With r2SCAN meta-GGA, we obtain for MgCd2Be2Te5 (I-4m2) (+1.12% shear, axes [001] and [110]) (remark: without LO-TO splitting) a top zone-centre optical mode of 458 1/cm.

Calculations on NaScGeO4 (I-4) with HSE06 hybrid DFT yield a calculated smallest valence-to-conduction band gap at the same k-point of 5.742 eV.

Calculations on Al5N2P3 (R3m) with GW (G0W0 from r2SCAN) yield a calculated energy band gap of 1.18 eV.

Calculations on ordered Mg0.75Cd0.25B2 (P6/mmm) with vdW-DF-cx yield an average DOS within approximately ±0.4 eV of the Fermi level of 0.214 states/eV per atom.

Calculations on ScNbSe4 (P2/c) with LAK (remark: doubtful: it includes the strain energy of another functional's geometry) yield an E_f of -1.07 eV atom⁻¹.

With r2SCAN meta-GGA, we obtain for ZrSn2GeO8 (I-4) an E_f of -2.22 eV atom⁻¹.

With HSE06 hybrid DFT, we obtain for ordered In0.8Al0.2As0.8Sb0.2 (R3m) an average volume per atom of 28.6 Å^3/atom.

Calculations on Ca2Au3 (P-3m1) with PET-MAD-S 1.6 (machine-learned potential) yield a shear modulus (VRH average) of 8.03 GPa, a Hill-averaged Young's modulus of 22.81 GPa, an elastic stiffness constant C11 of 60.95 GPa, an elastic stiffness constant C12 of 52.76 GPa, an elastic stiffness constant C13 of 26.29 GPa and an elastic stiffness constant C33 of 95.91 GPa.